| Crystal | Symmetry | Case | lab value | Theory | Remark | Result |
|---|---|---|---|---|---|---|
| BaPt₃ | R3̄m | - | - | GGA-PBEsol | - | minimum optical phonon frequency ω_min at the Γ point (imaginary modes negative) 25.67 cm^-1 |
| (100)-oriented BeZnS₂ surface | Pna2₁ | 9.3 Å thick layer | - | HISS | - | calculated minimum vertical band gap 4.853 eV |
| ordered Zr₂Al₀.₇₅In₀.₂₅ | Imm2 | - | - | N12 | - | enthalpy of formation -0.35 eV/atom |
| (010)-oriented Nb₂WRuO₈ surface | Cmmm | 3.4 Å thick layer | - | DFT-LDA | doubtful: it includes the strain energy of another functional's geometry | surface energy γ 1.46 J m-2 |
| Ti8Ni2CuAg | I4/mmm | - | - | r2SCAN meta-GGA | - | enthalpy of formation -0.18 eV/atom |
| Pt₃S₄Te₂ | C2/m | - | - | HSE06+D3(BJ) | - | calculated maximum gap around the Fermi energy 0.548 eV; calculated energy gap between occupied and unoccupied states 0.548 eV |
| PtNi₂Ga | I4̄m2 | - | - | PET-OMat-S (machine-learned potential) | - | enthalpy of formation -0.36 eV/atom |
| (100)-oriented Pt₄ZnAl₃ surface | I4/mmm | 6.0 Å thick layer | - | PET-MAD-S 1.6 (machine-learned potential) | - | surface energy γ 1.60 J m-2 |
| (100)-oriented Pd₄Au₂Cu₅ surface | C2/m | 12.8 Å thick layer | - | GGA-PBEsol | - | surface energy γ 1.84 J m-2 |
| Cs5H4Br | C2/m | (100) surface, 13.2 Å film | - | PET-OMat-S (machine-learned potential) | - | surface energy γ 0.14 J m-2 |
| CoNi₂Ga₃ | P4/mmm | - | - | GGA-PBEsol | - | minimum optical phonon frequency ω_min at the Γ point (imaginary modes negative) 107.7 cm^-1 |
| CuTe₂Se₂ | P1̄ | neutral selenium on the tellurium site (SeTe), 30-atom host supercell, chemical potentials taken from the elemental phases | - | PET-OMAD-S (machine-learned potential) | - | formation enthalpy 0.09 eV |
| ordered BeHg₀.₅Zn₀.₅Te₂ | P3m1 | - | - | vdW-DF3-opt1 | - | average electron effective mass 0.10 m0 |
| Mg₂TeSO₈ | P4̄m2 | - | - | HSE06 hybrid DFT | - | median photon energy hν for optical transitions 13.06 eV |
| Zr₄O | R3̄ | - | - | vdW-DF2 | - | electronic DOS in a window of about ±0.4 eV centered on the Fermi energy 0.783 states/eV per atom |
| CaC₆ | R3̄m | - | band gap = 0 eV (a metal, no gap) | GGA-PBEsol | - | calculated band-gap energy 0.00 eV |